First-principles data

Q: What does r2SCAN+rVV10 shifted to the HSE06 gap give for C15H17N3O (space group P-1)?
A: The direct-transition absorption onset at α = 1 × 10⁴ cm⁻¹ is 3.70 eV, the calculated offset of the absorption onset above the band gap is 0.12 eV, the direct-transition absorption onset at α = 10 × 10⁴ cm⁻¹ is 3.72 eV, the linear absorption coefficient (direct transitions, 589 nm) is 0.00 per μm and the ideal PCE at 0.5 μm absorber thickness (direct transitions only) is 0.5 %.

Task: estimate the r2SCAN+rVV10 shifted to the HSE06 gap result for RbInAl2Br8 (space group R-3).
Answer: static index of refraction (electronic only) 1.83, ion-clamped dielectric constant 3.34, RI at 589 nm 1.87, optical anisotropy Δn in the long-wavelength limit 0.010, Δn at 589 nm 0.012 and Abbe no. 24

Q: What does r²SCAN give for La8Au2Al (space group Imm2)?
A: The atomic volume is 32 Å^3/atom.

Q: What does r²SCAN give for CuPd2S4 (space group Fd-3m)?
A: The Drude plasma frequency is 3.07 eV, the rms Fermi velocity ⟨v_F²⟩^(1/2) is 3.19 ×10⁵ m/s and the interconnect figure of merit ρλ is 17.8 ×10⁻¹⁶ Ω m².